Calculations on a K substitutional on Ga in zinc-blende AsGa (with the pure elements as reservoirs) with rev-vdW-DF2 with HSE06 band edges (remark: not converged with the cell's size; not checked against measurements) yield a defect formation enthalpy with the Fermi energy at midgap of 2.81 eV and a favored charge state for the Fermi level at the gap center of -1 e.
With rev-vdW-DF2, we obtain for the loss of one H atom from adsorbed CH3CH2CHC to the Al/Rh-terminated RhAl(110) surface, leaving CH3CHCHC* and H* a length of the breaking C-H bond in the transition state of 1.71 Å, a ν_imag of the transition state (magnitude, slab frozen) of 526 cm⁻¹, a net Bader charge of the adsorbate at the transition state of -0.75 e and a ZPE correction to Ea,fwd of -0.19 eV.
With r²SCAN+rVV10//rev-vdW-DF2, we obtain for P2Pt5 in C2/c, no. 15 (remark: not checked against measurements) a ΔGf(200 °C) in the harmonic approximation, relative to solid Pt and black P of -0.430 eV atom⁻¹, a ΔGf(300 °C) in the harmonic approximation, relative to solid Pt and black P of -0.429 eV atom⁻¹ and a ΔGf(400 °C) in the harmonic approximation, relative to solid Pt and black P of -0.428 eV atom⁻¹.
With r²SCAN+rVV10, we obtain for H2 adsorbed on H-covered Co(0001) (1 ML, fcc sites) (0.84 nm² cell) a nearest-neighbour distance from the molecule's H to surface Co of 3.31 Å and a net Bader charge on the adsorbed molecule of -0.01 e.
Calculations on the etch step *HfF + HF(g) → *HfF-F + H (on 1 O) (HF splitting its H-F bond; once the site has reacted with 1 HF) on bare (-111) surface of monoclinic HfO2 (1.31 nm² cell) with ωB97M-V//r²SCAN+rVV10 (remark: not checked against measurements; a higher saddle may lie on the way; the saddle covers only a later part of the step) yield an energy barrier from the start of the reaction path of 0.05 eV and a transition-state energy relative to the separated reactants of -1.40 eV.
With ωB97M-V//ωB97X-D3(BJ), we obtain for the gas-phase dissociative ionization e⁻ + CF3CF=CH2 → CF3CFCH⁺ (rearranged) + H + 2 e⁻ (parent molecule: 2,3,3,3-tetrafluoropropene) an Eth (thermochemical, 0 K) of 12.66 eV.
With HSE06 ΔSCF on r²SCAN+rVV10 geometries, we obtain for an Al atom (bonded to 3 C) of gaseous tris(tert-butyl)aluminium (Al(tBu)3) (isolated molecule) (remark: its lab check passed, but lacked some of these elements) an aluminum 2p3/2 core-electron binding energy shift (ΔCEBE) from Al bonded to 3 Cl in gaseous AlCl3 of -3.99 eV.
Calculations on the polar Pca2₁ phase of ZrO2 with 3.12 cat.% Ga and 3.12 cat.% Ta (stress-free, one quasi-random Zr30GaTaO64 cell, uniform polarization reversal with the polar and spacer layers swapping roles) with DFT-PBEsol (remark: not checked against measurements; another path to the same state is lower) yield a ferroelectric switching energy barrier of 85.5 meV per formula unit.
With RPBE//rev-vdW-DF2, we obtain for the surface reaction Ru(CO)4_ads → Ru(CO)3_ads + CO_ads on Ru(0001) with an O precoverage of 7.9 × 10¹⁴ atoms/cm² (1.02 nm² cell) (remark: this method puts whole depositions too far uphill) a reaction energy E_rxn, non-interacting separate adsorbates of -0.37 eV.
With PBE0-D3(BJ)//ωB97X-D3(BJ), we obtain for gas-phase SH⁺ formation via e⁻ + Nb(SH)4 → Nb(SH)3 + SH⁺ + 2e⁻ (remark: not checked against measurements) an Eth (thermochemical, 0 K) of 13.84 eV.
Calculations on CH2CCH2 adsorbed on Si-terminated NiSi2(111) with r²SCAN+rVV10//rev-vdW-DF2 (remark: the same calculation in rev-vdW-DF2 missed its lab check on binding energies) yield a free energy of adsorption with harmonic vibrational contributions at 200 °C and 10 Pa of -0.92 eV, a free energy of adsorption with harmonic vibrational contributions at 300 °C and 10 Pa of -0.63 eV and a free energy of adsorption with harmonic vibrational contributions at 400 °C and 10 Pa of -0.35 eV.
With r²SCAN+rVV10//rev-vdW-DF2, we obtain for NO adsorbed on Si-terminated tetragonal MoSi2(112) (remark: the same calculation in rev-vdW-DF2 missed its lab check on binding energies; the surface itself rearranges) a free energy of adsorption with harmonic vibrational contributions at 200 °C and 10 Pa of -1.27 eV, a free energy of adsorption with harmonic vibrational contributions at 300 °C and 10 Pa of -1.01 eV and a free energy of adsorption with harmonic vibrational contributions at 400 °C and 10 Pa of -0.75 eV.
With DFT (r2SCAN), we obtain for an In atom (bonded to 5 O at 2.03 to 2.47 Å) in amorphous 2:1:1 indium-gallium-zinc oxide (defect-free, quenched sample 1) (remark: such values missed their lab check, which had only other elements; a learned potential made the glass) a ¹¹⁵In NMR quadrupolar coupling parameter C_Q of -314 MHz and a quadrupolar asymmetry of 0.41.
With DFT (LDA), we obtain for a rutile TiO2 supercell (8 formula units) with 1 In substituting for Ti and 1 F for O (lowest arrangement found, stress-free, space group Cm, the ideal rutile cell's axes a ≤ b, single domain at 0 K and fixed strain) (remark: the same calculation in r2SCAN+rVV10 missed its lab check; undoped rutile TiO2 comes out much too soft) a lowest principal static k-value of 64.8, a second-largest principal static dielectric constant of 123 and a static dielectric constant εs (largest principal component) of 125.
With hybrid DFT (HSE06), we obtain for near-interfacial O_i defect in an a-HfO2/a-In3GaZn2O8 stack (0.4 Å into the amorphous In3GaZn2O8 from interface 1, bonded to 1 Hf + 1 O + 2 Zn at charge 0, bonded to 2 In + 2 Zn at charge -2) (remark: one site in one model; a metastable level; not converged with the cell's size; this method missed its lab check) a (-1/-2) charge transition level above the a-In3GaZn2O8 VBM of 1.01 eV, an Ec − E(-1/-2), amorphous In3GaZn2O8 of 1.26 eV, a (-1/-2) charge transition level above the a-HfO2 VBM of 1.41 eV and an Ec − E(-1/-2), amorphous HfO2 of 4.15 eV.
With r²SCAN + T-matrix and Boltzmann transport, we obtain for Au on Ga's site in β-Ga2O3 in C2/m (octahedral Ga site, charge +2, no free-carrier scattering, 1e20 defects/cm³, averaged over directions) (remark: this method missed its lab check on dopants that give free carriers; the defect's scattering is probably a little low) a lattice thermal conductivity at 300 K with defect scattering from force-constant changes only of 16.9 W/m-K.
With hybrid DFT (HSE06), we obtain for a near-interface interstitial H atom in the pseudomorphic Al0.25Ga0.75N-on-GaN(0001) stack (0.1 Å into the Al0.25Ga0.75N from interface 2, the N face, (000-1), of GaN against Al0.25Ga0.75N, bonded to 1 Ga + 1 N at charge +1, bonded to 1 Al + 2 Ga at charge -1) (remark: one site in one model; one charge is only metastable; this method missed its lab check; includes rebonding) a Franck–Condon (vertical) charge transition level, 0 → +1, above the GaN valence band edge of -0.01 eV, an energy gained by relaxing the defect in charge state +1 from the geometry of charge state 0 of 3.65 eV and a configuration coordinate displacement ΔQ for the +1/0 transition of 8.4 amu^½ Å.
With r²SCAN with half a core hole, we obtain for an O atom (neighbours Ga at 1.88 Å (which has 4 O), Zn at 1.96 Å (4 O), In at 2.06 Å (6 O)) in amorphous 2:2:1 indium-gallium-zinc oxide (defect-free, quenched sample 4, 1 eV broadening, energy scale calibrated to ZnO's measured peak) (remark: such values missed their lab check; a learned potential made the glass) a X-ray absorption onset E_onset at the O K edge (0.25 Mb criterion) of 531.48 eV, a centre of gravity of the oxygen K-edge X-ray absorption spectrum over 528–548 eV of 538.80 eV, a 1st peak energy in O K-XANES (of 3 peaks) of 536.8 eV, an O K-edge absorption peak energy (2nd of 3 peaks) of 539.9 eV and a photon energy at the 3rd of 3 O K-edge absorption maxima of 545.2 eV.
Calculations on the aqueous-phase reaction of NH2O⁻ with Si(OH)3-SiH3 (Si cluster model) that breaks the Si-Si bond (3 further explicit waters, etchant at 1 mol/L, associative path) with PBE0-D3(BJ)/SMD//B3LYP-D4 (remark: this method missed its lab check) yield a ΔG of the reactant complex vs. separated reactants (25 °C) of -34.3 kJ/mol, a Gibbs free energy of the first transition state (Si-O bond formation) relative to the separated reactants at 25 °C of 10.8 kJ/mol, a Gibbs free energy of the first intermediate (adduct) relative to the separated reactants at 25 °C of 2.2 kJ/mol, a free energy of the Si–Si cleavage transition state TS2 at 25 °C relative to the reactants at infinite separation of 19.9 kJ/mol, a Gibbs free energy change at 25 °C from the separated reactants to the second intermediate, with the bond broken and a new group bonded to the central atom of -12.6 kJ/mol and a TS3 free energy referenced to the free reactants (H transfer, 25 °C) of -15.7 kJ/mol.
With DFT (r2SCAN), we obtain for Rh in Fm-3m, no. 225 (under a constant hydrostatic pressure of 4 GPa, in shear on (111) along [11-2], other stresses relaxed, stress and strain counted from the hydrostatic state) a change in volume when sheared to 17.5% strain of 1.2 %.
With HISS, we obtain for V_O + H near the interface of a-Al2O3 on a-InGaZnO4 (1.4 Å into the amorphous Al2O3 from interface 2) (remark: one site in one model; a nearby site is lower; a lower state of another sort isn't counted; a lower structure may be missing; the passivant doesn't stay bonded at the defect; includes a wider rearrangement of the stack; its depth differs with its charge; not checked against measurements) a reaction energy for defect passivation using H2 molecules as source or sink of atoms, Fermi level at the middle of the amorphous InGaZnO4 band gap (exothermic negative) of -1.58 eV.
With ωB97X-D3(BJ), we obtain for gaseous GaH3(SMe2)⁻ (doublet, in loosely held pieces, anion of: (dimethyl sulfide)trihydridogallium) (remark: the ion is at best metastable) a closest Ga-H distance of 1.613 Å and a Ga–S distance of 4.920 Å.
Calculations on self-trapped holes (a peroxide at charge +2) in amorphous In-Zn oxide (In:Zn = 1:1) (on atoms within a few Å of an O site at the top of the valence band, originally bonded to Zn at 2.00 Å, In at 2.09 Å, Zn at 2.09 Å, In at 2.17 Å, Fermi level at the conduction band minimum, against the perfect film) with hybrid DFT (HSE06) (remark: a learned potential made the glass; not checked against measurements, and a related check on crystals missed; one site in one model) yield an E_f (q = +2) of 1.81 eV.
With ωB97X-D3(BJ), we obtain for gaseous SeO2F⁺ (singlet, rearranged, cation of: fluorodioxoselenium) a closest Se-O distance of 1.722 Å and a Se–F distance of 1.660 Å.